DFT results

MACE-MPA-0 (machine-learned potential) gives K$_2$HfTaO$_6$ [P4/mmm, No. 123] a C44 of 66.43 GPa, a polycrystalline Poisson's ratio ν (Hill average) of 0.267, an isotropic aggregate V$_P$ of 6.348 km/s, a speed of sound (shear waves, polycrystal) of 3.577 km/s and an elastic Debye temperature θ$_D$ of 493.4 K.
Stillinger-Weber (force field) predicts that Hg$_2$Zn$_2$SSe$_3$ [R3m, No. 160] has a C44 of 21.00 GPa, a polycrystalline Poisson's ratio ν (Hill average) of 0.332, an isotropic aggregate V$_P$ of 3.765 km/s, a speed of sound (shear waves, polycrystal) of 1.889 km/s and an elastic Debye temperature θ$_D$ of 217.1 K.